We ran rVV10 on TiZrSnS$_{2}$Se$_{4}$ (Cm, No. 8) and found that its ΔE$_{f}$ is -1.0 eV per atom.
When AgCuSn (P-6m2, No. 187) is calculated with r2SCAN+D3(BJ), the ΔE$_{f}$ is 0.2 eV per atom.